ordered Sn0.5Ge0.5 (#11), (0 1 0) slab, hydrogen-terminated film, 4.4 Å thick / DFT-PBE / conduction band minimum below the vacuum level 3.5 eV
InBP2 (R3m), (11-20) surface, 9.1 Å film / revPBE / conduction band minimum below the vacuum level 4.3 eV
MgO, (110) film, about 10 Å thick / DFT-PBE / conduction band minimum below the vacuum level 2.5 eV
AlN, (001) surface slab, roughly 10 angstroms thick / r²SCAN+rVV10 / conduction band minimum below the vacuum level 1.2 eV
ordered Hf0.5Ti0.5O2 (#119), (1 0 0) slab, 3.9 Å thin film / DFT-PBEsol / conduction band minimum below the vacuum level 3.5 eV
BaCa2F6 (#71), (0 1 0) slab, 11.7 Å thin film / PBE+D3 / conduction band minimum below the vacuum level 1.9 eV
NaHS (P21/m), (100) surface, 11.3 Å film / DFT-r2SCAN / conduction band minimum below the vacuum level 1.5 eV
3C-SiC (#216), (1 1 0) slab, hydrogen-terminated film, 9.3 Å thick / DFT-PBE / conduction band minimum below the vacuum level 3.1 eV
InS, free-standing 2D crystal / DFT-PBE / conduction band minimum below the vacuum level 4.4 eV
In2CS (R3m), (11-20) surface, 7.7 Å film / DFT-PBE / conduction band minimum below the vacuum level 4.4 eV
Bi2Te3, free-standing 2D crystal / TPSS / conduction band minimum below the vacuum level 4.4 eV
SnGe2 (P3m1), (11-20) surface, 4.2 Å film, hydrogen-capped / DFT-PBE / conduction band minimum below the vacuum level 3.3 eV
In5GaTeSe5, sheet / PBE0@PBE (remark: doubtful) / conduction band minimum below the vacuum level 3.6 eV
ordered Sc0.5In0.5N (#166), (11-20) slab, 8.1 Å thin film / DFT-PBEsol / conduction band minimum below the vacuum level 3.9 eV
rock-salt BaSe (Fm-3m), (001) surface, 10.0 Å film / DFT-r2SCAN / conduction band minimum below the vacuum level 2.0 eV [experiment: BaSe (cubic, Fm-3m): electron affinity 0.95 eV (298 K)]
L11 AgSbTe2, (11-20) slab, 4.4 Å thin film / revPBE+D3(BJ) / conduction band minimum below the vacuum level 3.6 eV
In3PAs2 (#156), (11-20) slab, 8.5 Å thin film / DFT-PBE / conduction band minimum below the vacuum level 3.8 eV
BaAgBi (P63/mmc), (11-20) surface, 9.8 Å film / DFT-HSE06 / conduction band minimum below the vacuum level 2.9 eV
Cu2WP2Cl2 (Fmm2), sheet, 2 layers / r²SCAN+D3(BJ) (remark: doubtful) / conduction band minimum below the vacuum level 3.7 eV
ordered PbS0.5Se0.5 (#99), (1 1 0) slab, 12.3 Å thin film / HSE06@PBE / conduction band minimum below the vacuum level 3.2 eV
RbO3Cl (#160), (11-20) slab, 12.1 Å thin film / PBE+D3(BJ) / conduction band minimum below the vacuum level 1.1 eV
As2Se3 (#12), free-standing 2D crystal, number of layers: 2 / DFT (LDA) / conduction band minimum below the vacuum level 4.7 eV
zinc-blende CdS (F-43m), (110) surface, 10.5 Å film / DFT-PBE / conduction band minimum below the vacuum level 4.4 eV [experiment: CdS (P63mc): electron affinity 4.5 eV (approximate value)]
ordered GeS0.5Se0.5 (#26), free-standing 2D crystal, number of layers: 2 / rev-vdW-DF2 (remark: doubtful) / conduction band minimum below the vacuum level 3.8 eV
Pb5S4Se (Immm), (100) surface, 8.6 Å film / DFT-PBE / conduction band minimum below the vacuum level 3.5 eV
GaS, free-standing 2D crystal, in-plane strain ε_xx = ε_yy = +1.2% / DFT (LDA) / conduction band minimum below the vacuum level 4.5 eV
ordered Cd0.5Hg0.5S (#31), (1 0 0) slab, 8.5 Å thin film / PW91 / conduction band minimum below the vacuum level 4.6 eV
PbCdSSe (#160), (11-20) slab, 6.2 Å thin film / DFT-PBE / conduction band minimum below the vacuum level 3.2 eV
Ga3As2Sb (C2), (100) surface, 18.5 Å film / DFT-PBEsol / conduction band minimum below the vacuum level 4.2 eV
InGaSeTe, free-standing 2D crystal / PBE+D3(BJ) (remark: doubtful) / conduction band minimum below the vacuum level 4.3 eV
CaMg2Sb2, (0001) surface slab, roughly 8 angstroms thick / DFT-PBEsol / conduction band minimum below the vacuum level 2.6 eV
GaAlNP (#156), (11-20) slab, 7.1 Å thin film / rSCAN / conduction band minimum below the vacuum level 4.3 eV